{"formula": "fluorinated m-ZrO2(-111) with 18.0 F/nm²", "case": "reaction Zr(DME)* + 4 F* → Zr vacancy + ZrF4(DME)(g) (DME = 1,2-dimethoxyethane) at a top Zr atom (originally bonded to 6 F; already out on the surface, 6.4 Å from its lattice site), in a rebuilt form of the surface, 1.33 nm² cell", "xc": "r2SCAN+rVV10", "remark": "not checked against measurements; includes a rearrangement of the surface; the surface has many rebuilt forms, and lower ones may exist; the surface is metastable, as it has a lower form", "desorption energy of the etch product [eV]": 3.52}